DFT results

When a surface O atom (bonded to H, and to O of the adsorbate; accepting an H bond from O; 0.2 Å above the adsorbate-free surface's top heavy atom) beside reacted atomic O (turned into HO2 (with OH from the slab, on Al)) on a-Al₂O₃ with OH coverage of 7.2 nm⁻² (coverage 0.90 per nm²) is calculated with r2SCAN+rVV10 (remark: one small patch, and a learned potential made the glass; the surface is metastable, as it has a lower form; other products may be lower), the internuclear distance of the oxygen-hydrogen bond is 0.97 Å, the surface–adsorbate O–O bond distance is 1.46 Å and the H···acceptor distance of the hydrogen bond accepted from O is 1.76 Å.